DFT results

Q: What does r2SCAN meta-GGA give for Ga2InSb2As (space group No. 156) (at a pressure of 6 GPa)?
A: The electron effective mass m* is 0.06 m0.

Task: estimate the optB88-vdW result for Sn3SiO8 (space group No. 148) (+1% (0001) biaxial strain).
Answer: electron effective mass m* 0.12 m0